compound	symmetry	method	result	experiment
PtHg2	P4/mmm, No. 123	DFT-PBE	mass density 14.28 g/cm3; energy above the convex hull of competing phases 27 meV/atom; cohesive energy 2.04 eV per atom; electronic density of states at the Fermi level N(EF) 0.33 per eV per atom	density = 15.6 g/cm³ (PtHg2 type, tetragonal, calculated from lattice parameters)
Li2CdSe2	P-4m2, No. 115	r²SCAN+rVV10	mass density 4.31 g/cm3; energy above the convex hull of competing phases 67 meV/atom; cohesive energy 3.07 eV per atom	-
NdMnSbO	P4/nmm, No. 129	DFT-r2SCAN	mass density 6.68 g/cm3; energy above the convex hull of competing phases -85 meV/atom	-
K2NaScBr6	R3, No. 146	DFT-r2SCAN	mass density 3.23 g/cm3; energy above the convex hull of competing phases 15 meV/atom; cohesive energy 3.43 eV per atom	-